Simulation summary

Task: estimate the r2SCAN+rVV10 result for Mg2Ga2Te5 (space group P-3m1).
Answer: electron density of states mass 0.12 m_e, effective density of conduction states at 300 K 1.1e+18 per cm³, distance to the next conduction band 0.53 eV, hole mass 1.2 m_e, hole density of states mass 4.5 m_e and effective density of valence states at 300 K 2.4e+20 per cm³

Task: estimate the r2SCAN+rVV10 shifted to the HSE06 gap result for Rb2TcBr2Cl4 (space group I4/mmm).
Answer: refractive index at 589 nm (across c) 1.99 and refractive index at 589 nm (along c) 2.12

Task: estimate the r²SCAN result for YCuIn (space group P-62m).
Answer: bulk modulus 83 GPa

Task: estimate the r²SCAN result for PrNi12B6 (space group Cmc21, No. 36).
Answer: resistivity times mean free path along worst axis 43.4 ×10⁻¹⁶ Ω m²

Q: What does HSE give for TGG (Tb3Ga5O12) (remark: 4f levels left out)?
A: The theoretical least direct gap is 5.25 eV.

Q: What does r²SCAN give for CaPdCuGe2 (space group I-4m2, No. 119)?
A: The quadrupole coupling size (Pd) is 25.9 MHz, the highest NQR line (Pd) is 7.78 MHz, the field gradient Vzz (Cu) is 0.81 ×10²¹ V/m², the field gradient's asymmetry (Cu) is 0.00, the quadrupole coupling size (Cu) is 4.32 MHz and the highest NQR line (Cu) is 2.16 MHz.

Q: What does r²SCAN give for RuPt7 (space group Fm-3m, No. 225)?
A: The interband ε2 (0.5 eV) is 233, the interband ε2 (0.75 eV) is 149, the interband ε2 (1 eV) is 86, the interband ε2 (1.25 eV) is 56, the interband ε2 (1.5 eV) is 38 and the interband ε2 (2 eV) is 24.

Q: What does r²SCAN give for HfCrMn (space group Pm)?
A: The plasma frequency is 2.33 eV, the rms Fermi velocity is 2.29 ×10⁵ m/s, the resistivity times mean free path is 21.7 ×10⁻¹⁶ Ω m², the lowest plasma frequency is 1.76 eV, the highest plasma frequency is 3.08 eV and the resistivity times mean free path along best axis is 12.7 ×10⁻¹⁶ Ω m².

Q: What does r2SCAN+rVV10 give for C9H15BN8 (space group P-1, No. 2)?
A: The energy above hull is 252 meV/atom, the cohesive energy is 4.58 eV/atom and the density is 1.34 g/cm³.

Task: estimate the r²SCAN result for Sr2Ni2GeN (space group Immm, No. 71).
Answer: magnetisation 0.11 T and spin polarisation at Fermi level -48 %

Q: What does r²SCAN give for Sr2Rh2Cu (space group Immm)?
A: The states at the Fermi level per eV per atom of its element (Sr 4d) is 0.28, the states at the Fermi level per eV per atom of its element (Rh 4d) is 0.51 and the states at the Fermi level per eV per atom of its element (Cu 3d) is 0.17.

Task: estimate the r²SCAN result for TaNbGaB (space group P-3m1, No. 164).
Answer: mean Bader basin volume (Ta) 14.3 Å³, mean Bader basin volume (Nb) 14.2 Å³, mean Bader basin volume (Ga) 19.6 Å³ and mean Bader basin volume (B) 11.9 Å³

Q: What does r²SCAN give for Sr2BiSbO6 (space group Pn-3, No. 201)?
A: The field gradient Vzz (Bi) is -0.77 ×10²¹ V/m², the field gradient's asymmetry (Bi) is 0.00, the quadrupole coupling size (Bi) is 7.84 MHz, the highest NQR line (Bi) is 1.31 MHz, the field gradient Vzz (Sb) is -0.139 ×10²¹ V/m² and the field gradient's asymmetry (Sb) is 0.00.

Task: estimate the r²SCAN result for Ti3CrCo2 (space group P4/mmm).
Answer: mean Bader charge (Ti) 1.19 e, mean Bader charge (Cr) -0.93 e and mean Bader charge (Co) -1.31 e

Q: What does r²SCAN give for TaAlGe (space group F222, No. 22)?
A: The colour CIELAB (L*) is 75, the colour CIELAB (a*) is 1, the colour CIELAB (b*) is 6 and the colour CIELAB (C*) is 6.

Q: What does r²SCAN give for La2Cu4InGe3 (space group P-4m2)?
A: The volume is 18.8 Å³ per atom.

Task: estimate the r2SCAN+rVV10 result for Y4Bi3Sb (space group P2/c, No. 13).
Answer: resistivity times mean free path along worst axis 83.1 ×10⁻¹⁶ Ω m²

Q: What does r²SCAN give for Sr2Pt2Ge (space group Fdd2, No. 43)?
A: The states at Fermi level with spin-orbit coupling is 0.31 per eV per atom.

Task: estimate the r²SCAN result for NbV6Mo3 (space group P21/m, No. 11).
Answer: states at the Fermi level per eV per atom of its element (Nb 4d) 0.76, states at the Fermi level per eV per atom of its element (V 3d) 1.02 and states at the Fermi level per eV per atom of its element (Mo 4d) 0.49

Task: estimate the r²SCAN result for Rb2TcF7 (space group Pmmn, No. 59).
Answer: formation energy -2.72 eV per atom

Task: estimate the r2SCAN+U result for LiMn(AsO4)(CO3) (space group P21).
Answer: electron effective mass 0.93 electron masses

Task: estimate the r2SCAN+rVV10 shifted to the HSE06 gap result for C10H21Cl2N3OPt (space group P-1, No. 2).
Answer: refractive index at long wavelengths 1.71, electronic permittivity 2.91, refractive index at 589 nm 1.73, birefringence at long wavelengths 0.080, birefringence at 589 nm 0.087 and Abbe number 45

Q: What does HSE give for CuMn3(PO4)4 (space group Pm)?
A: The theoretical gap of one spin is 4.92 eV.

Task: estimate the r2SCAN+rVV10 result for La8P3Se4F (space group R-3m, No. 166).
Answer: states at the Fermi level per eV per atom of its element (La 5d) 0.72, states at the Fermi level per eV per atom of its element (La 4f) 0.13, states at the Fermi level per eV per atom of its element (P 3p) 0.063, states at the Fermi level per eV per atom of its element (Se 4p) 0.062 and states at the Fermi level per eV per atom of its element (F 2p) 0.043